Calculated properties

We ran rev-vdW-DF2 on a 1T-PtSe2-monolayer-supported Fe5 cluster (lowest-energy structure found, unreacted with the surface) (remark: the same calculation in r2SCAN+rVV10 missed its lab check; rests on an intact structure that is metastable against reacting with the surface) and found that its energy gain per atom on clustering of isolated adatoms (positive if clustering is favorable) is 0.82 eV, its formation energy per atom relative to the bulk metal is 1.87 eV and its energy released per atom on forming the adsorbed cluster from free gas-phase atoms (positive if exothermic) is 3.16 eV. When a 3-atom Fe cluster on Mo(110), with half a layer of O in threefold hollows (2×1) (lowest form found, including any reaction with the surface) is calculated with RPBE (remark: the same calculation in r2SCAN+rVV10 missed its lab check; it reacts with the surface, and a lower structure may well be missing; its magnetic state differs between methods), the energy gain per atom on clustering of isolated adatoms (positive if clustering is favorable) is 0.60 eV, the formation energy per atom relative to the bulk metal is 0.89 eV and the energy released per atom on forming the adsorbed cluster from free gas-phase atoms (positive if exothermic) is 3.38 eV. We ran DFT-PBEsol on a 5-atom manganese cluster supported on β-Si3N4(10-10) bearing 4.5 NH2 and 4.5 NH per square nanometre (lowest-energy structure found, unreacted with the surface) (remark: the same calculation in r2SCAN+rVV10 missed its lab check) and found that its energy gain per atom on clustering of isolated adatoms (positive if clustering is favorable) is 1.36 eV, its energy released per atom on forming the adsorbed cluster from free gas-phase atoms (positive if exothermic) is 2.04 eV and its E_3 + E_2 − EN (adsorbed clusters, N the total number of atoms) is 2.79 eV. When antimony cluster containing 6 atoms, supported on silver(111) (lowest-energy structure found, unreacted with the surface) is calculated with DFT-PBEsol (remark: the same calculation in r2SCAN+rVV10 missed its lab check; a larger cell may hold a lower, longer shape), the energy gain per atom on clustering of isolated adatoms (positive if clustering is favorable) is 0.43 eV, the energy required to detach a single atom from the cluster onto the bare surface as an isolated adatom is 0.41 eV, the energy released per atom on forming the adsorbed cluster from free gas-phase atoms (positive if exothermic) is 3.42 eV, the E_4 + E_2 − EN (adsorbed clusters, N the total number of atoms) is 0.33 eV and the E_3 + E_3 − EN (adsorbed clusters, N the total number of atoms) is -0.05 eV. We ran r2SCAN+rVV10 on Mg_3/RuO2(110) (clean surface) (lowest-energy structure found, unreacted with the surface) (remark: this method missed its lab check; rests on an intact structure that is metastable against reacting with the surface; the slab's magnetism may be an artefact) and found that its energy gain per atom on clustering of isolated adatoms (positive if clustering is favorable) is -0.11 eV, its energy required to detach a single atom from the cluster onto the bare surface as an isolated adatom is -0.28 eV, its formation energy per atom relative to the bulk metal is -1.60 eV and its energy released per atom on forming the adsorbed cluster from free gas-phase atoms (positive if exothermic) is 3.42 eV. We ran RPBE on a 2-atom Mn cluster on W(110), with half a layer of O in threefold hollows (2×1) (lowest form found, including any reaction with the surface) (remark: the same calculation in r2SCAN+rVV10 missed its lab check; it reacts with the surface, and a lower structure may well be missing) and found that its energy gain per atom on clustering of isolated adatoms (positive if clustering is favorable) is 0.09 eV and its energy released per atom on forming the adsorbed cluster from free gas-phase atoms (positive if exothermic) is 2.26 eV. We ran HSE06+D3(BJ)//r2SCAN+rVV10 on Mn 2-atom cluster on dimerized Si(100)-(2×1) carrying a single H on every dimer atom (lowest-energy structure found, surface reactions included) (remark: the same calculation in r2SCAN+rVV10 missed its lab check; an atom lies within the surface; the lowest form lies wholly beneath the top layer; another search's cluster is lower in this method; it reacts with the surface, and a lower structure may well be missing) and found that its energy gain per atom on clustering of isolated adatoms (positive if clustering is favorable) is 0.25 eV and its energy released per atom on forming the adsorbed cluster from free gas-phase atoms (positive if exothermic) is 1.04 eV. When a 2-atom Pd cluster on hydroxylated monoclinic HfO2(-111), with 2.3 terminal OH and 2.3 bridging OH per nm² (lowest form found, unreacted with the surface) is calculated with r2SCAN+rVV10 (remark: this method missed its lab check), the energy gain per atom on clustering of isolated adatoms (positive if clustering is favorable) is -0.17 eV, the energy required to detach a single atom from the cluster onto the bare surface as an isolated adatom is -0.34 eV and the energy released per atom on forming the adsorbed cluster from free gas-phase atoms (positive if exothermic) is 2.55 eV. We ran DFT-PBEsol on Cu_6 on TiN(111):F, with F in all sites of the next N layer (lowest-energy structure found, unreacted with the surface) (remark: the same calculation in r2SCAN+rVV10 missed its lab check; the intact adatom is only metastable; an idealized termination) and found that its energy gain per atom on clustering of isolated adatoms (positive if clustering is favorable) is 2.03 eV and its energy required to detach a single atom from the cluster onto the bare surface as an isolated adatom is 2.93 eV. When Mn_5/MgO(100) (clean surface) (lowest-energy structure found, unreacted with the surface) is calculated with r2SCAN+rVV10 (remark: this method missed its lab check), the energy gain per atom on clustering of isolated adatoms (positive if clustering is favorable) is 0.87 eV, the energy required to detach a single atom from the cluster onto the bare surface as an isolated adatom is 1.48 eV, the energy released per atom on forming the adsorbed cluster from free gas-phase atoms (positive if exothermic) is 1.85 eV and the E_3 + E_2 − EN (adsorbed clusters, N the total number of atoms) is 2.13 eV. When a cluster of 2 Nb atoms on α-cristobalite SiO2(101) terminated by 2.4 OSi(CH3)3 and 2.4 OH groups per square nanometer (lowest-energy structure found, unreacted with the surface) is calculated with rev-vdW-DF2 (remark: the same calculation in r2SCAN+rVV10 missed its lab check; an atom lies within the surface; may include a change of the surface itself; rests on an intact structure that is metastable against reacting with the surface; the flat form isn't level), the energy gain per atom on clustering of isolated adatoms (positive if clustering is favorable) is 2.17 eV and the energy required to detach a single atom from the cluster onto the bare surface as an isolated adatom is 4.34 eV. We ran r2SCAN+rVV10 on nickel cluster containing 5 atoms, supported on iridium(111) (lowest-energy structure found, unreacted with the surface) (remark: this method missed its lab check) and found that its energy gain per atom on clustering of isolated adatoms (positive if clustering is favorable) is 0.32 eV, its energy required to detach a single atom from the cluster onto the bare surface as an isolated adatom is 0.64 eV, its formation energy per atom relative to the bulk metal is 0.47 eV, its energy released per atom on forming the adsorbed cluster from free gas-phase atoms (positive if exothermic) is 4.38 eV and its E_3 + E_2 − EN (adsorbed clusters, N the total number of atoms) is 0.72 eV. We ran RPBE on a 3-atom Mn cluster on Ru(0001), with a quarter layer of O in hcp hollows (2×2) (lowest form found, unreacted with the surface) (remark: the same calculation in r2SCAN+rVV10 missed its lab check; rests on an intact structure that is metastable against reacting with the surface) and found that its energy gain per atom on clustering of isolated adatoms (positive if clustering is favorable) is 0.27 eV, its energy required to detach a single atom from the cluster onto the bare surface as an isolated adatom is 0.42 eV and its energy released per atom on forming the adsorbed cluster from free gas-phase atoms (positive if exothermic) is 2.80 eV. When Re 2-mer on monolayer hexagonal BN (lowest-energy structure found, unreacted with the surface) is calculated with DFT-PBEsol (remark: the same calculation in r2SCAN+rVV10 missed its lab check), the energy gain per atom on clustering of isolated adatoms (positive if clustering is favorable) is 2.79 eV, the energy required to detach a single atom from the cluster onto the bare surface as an isolated adatom is 5.57 eV, the formation energy per atom relative to the bulk metal is 5.90 eV and the energy released per atom on forming the adsorbed cluster from free gas-phase atoms (positive if exothermic) is 2.89 eV. When rhenium cluster containing 2 atoms, supported on aluminum(111) (lowest-energy structure found, unreacted with the surface) is calculated with RPBE (remark: the same calculation in r2SCAN+rVV10 missed its lab check; rests on an intact structure that is metastable against reacting with the surface), the energy gain per atom on clustering of isolated adatoms (positive if clustering is favorable) is 0.77 eV, the energy required to detach a single atom from the cluster onto the bare surface as an isolated adatom is 1.55 eV, the formation energy per atom relative to the bulk metal is 2.42 eV and the energy released per atom on forming the adsorbed cluster from free gas-phase atoms (positive if exothermic) is 4.62 eV. When Ti_3 on bare β-Mo2N-type tetragonal W2N(001) (lowest-energy structure found, unreacted with the surface) is calculated with RPBE (remark: the same calculation in r2SCAN+rVV10 missed its lab check; the intact adatom is only metastable; rests on an intact structure that is metastable against reacting with the surface; the surface is metastable, as it has a lower form), the energy gain per atom on clustering of isolated adatoms (positive if clustering is favorable) is 0.20 eV and the energy required to detach a single atom from the cluster onto the bare surface as an isolated adatom is 0.39 eV.